Mn3Ga2O8 in C2/m was studied in HSE06, where its cutoff MFP giving half of the total lattice thermal conductivity at 300 K by the BTE with the HSE06 hybrid functional equals 64.5 nm and its four-phonon scattering fraction for heat-carrying phonons at 300 K (BTE, HSE06) equals 11.4 %. orthorhombic chromium orthovanadate in Cmcm, orthorhombic was studied in HSE06, where its cutoff MFP giving half of the total lattice thermal conductivity at 300 K by the BTE with the HSE06 hybrid functional equals 75.0 nm, its four-phonon scattering fraction for heat-carrying phonons at 300 K (BTE, HSE06) equals 3.2 % and its bulk-normalised phonon thermal conductivity κ_ph/κ_ph,bulk at grain size d = 50 nm and T = 300 K (HSE06) equals 42.2 %. CdIn4Sb4S in R3m, rhombohedral was studied in HSE06, where its cutoff MFP giving half of the total lattice thermal conductivity at 300 K by the BTE with the HSE06 hybrid functional equals 104.1 nm, its four-phonon scattering fraction for heat-carrying phonons at 300 K (BTE, HSE06) equals 22.6 % and its Δκ_L/κ_L from natural to isotopically pure composition (HSE06, 300 K) equals 0.28 %. Within HSE06, Lu2NiMnO6 in P21/c is found to have a cutoff MFP giving half of the total lattice thermal conductivity at 300 K by the BTE with the HSE06 hybrid functional of 55.6 nm and a four-phonon scattering fraction for heat-carrying phonons at 300 K (BTE, HSE06) of 10.6 %. Within HSE06, defect chalcopyrite manganese thiogallate is found to have a cutoff MFP giving half of the total lattice thermal conductivity at 300 K by the BTE with the HSE06 hybrid functional of 128.6 nm and a four-phonon scattering fraction for heat-carrying phonons at 300 K (BTE, HSE06) of 10.1 %. CuMn2(PO4)2 in P-1 was studied in HSE06, where its cutoff MFP giving half of the total lattice thermal conductivity at 300 K by the BTE with the HSE06 hybrid functional equals 38.2 nm and its four-phonon scattering fraction for heat-carrying phonons at 300 K (BTE, HSE06) equals 7.3 %. Gd2WO6 in P212121 was studied in HSE06, where its cutoff MFP giving half of the total lattice thermal conductivity at 300 K by the BTE with the HSE06 hybrid functional equals 45.4 nm and its four-phonon scattering fraction for heat-carrying phonons at 300 K (BTE, HSE06) equals 4.0 %. Within HSE06, V2Si2O7 in P-1, triclinic is found to have a cutoff MFP giving half of the total lattice thermal conductivity at 300 K by the BTE with the HSE06 hybrid functional of 20.5 nm, a four-phonon scattering fraction for heat-carrying phonons at 300 K (BTE, HSE06) of 15.2 % and a Δκ_L/κ_L from natural to isotopically pure composition (HSE06, 300 K) of 0.15 %. Within HSE06, CaFe2O4-type BaGd2O4 is found to have a cutoff MFP giving half of the total lattice thermal conductivity at 300 K by the BTE with the HSE06 hybrid functional of 25.4 nm and a four-phonon scattering fraction for heat-carrying phonons at 300 K (BTE, HSE06) of 7.3 %. V4O7 in P-1 was studied in HSE06, where its cutoff MFP giving half of the total lattice thermal conductivity at 300 K by the BTE with the HSE06 hybrid functional equals 56.4 nm, its four-phonon scattering fraction for heat-carrying phonons at 300 K (BTE, HSE06) equals 2.5 % and its Δκ_L/κ_L from natural to isotopically pure composition (HSE06, 300 K) equals 0.04 %. Within HSE06, Ba2V3O9 in P21, monoclinic is found to have a cutoff MFP giving half of the total lattice thermal conductivity at 300 K by the BTE with the HSE06 hybrid functional of 4.4 nm and a four-phonon scattering fraction for heat-carrying phonons at 300 K (BTE, HSE06) of 19.3 %. BaHf(BO3)2 in R-3c, rhombohedral was studied in HSE06, where its cutoff MFP giving half of the total lattice thermal conductivity at 300 K by the BTE with the HSE06 hybrid functional equals 11.8 nm and its four-phonon scattering fraction for heat-carrying phonons at 300 K (BTE, HSE06) equals 22.3 %.